Calculated properties

r²SCAN+rVV10 predicts that a neutral Ta-on-Ru antisite in Ta2RuFe3 [P63/mmc] (36-atom cell, from the pure elements) (remark: doubtful: it includes the strain energy of another functional's geometry) has an energy of formation of 0.29 eV.
PBEsol predicts that Al_Ga in GaPSe3Te [#1] (1/6 substitution) has a substitution energy of -0.48 eV.